Computed values

* HfZr5NbN7 [R3m], neutral hafnium-on-zirconium antisite defect (site 1 of 5), 42-atom simulation cell: r²SCAN+SOC average DOS within approximately ±0.4 eV of the Fermi level 0.323 states/eV per atom
* CoAuCuSn3 [P-3m1]: LDA average DOS within approximately ±0.4 eV of the Fermi level 0.517 states/eV per atom
* Ni6AgS8 [R-3], neutral S interstitial, 30-atom cell: LDA average DOS within approximately ±0.4 eV of the Fermi level 0.579 states/eV per atom
* Co13Ga3 [Amm2], Si substituting for Ga (next to 11 Co and 1 Ga), 1 in 6: EV93 average DOS within approximately ±0.4 eV of the Fermi level 1.020 states/eV per atom, spin polarisation in the vicinity of the Fermi level -63.31 %, total magnetic moment per cell 35.95 Bohr magnetons, highest spin moment of any atom 1.743 Bohr magnetons
* Ag5Al7 [Pm], platinum substituting for silver (site 4 of 5), 1 of 10 replaced: HSE06 average DOS within approximately ±0.4 eV of the Fermi level 0.268 states/eV per atom
* Ni3C [R-3c]: AM05 average DOS within approximately ±0.4 eV of the Fermi level 0.623 states/eV per atom
* Sc2Zr2Fe2SiGe3 [Cm]: HSE12s average DOS within approximately ±0.4 eV of the Fermi level 0.454 states/eV per atom, energy relative to the composition-weighted average of ScZrFeGe2 and ScZrFeSi2 in their C2/m forms -18.93 meV/atom
* TaNb7N5 [Amm2], neutral Nb vacancy (site 4 of 4), 26-atom cell: r²SCAN+SOC average DOS within approximately ±0.4 eV of the Fermi level 0.436 states/eV per atom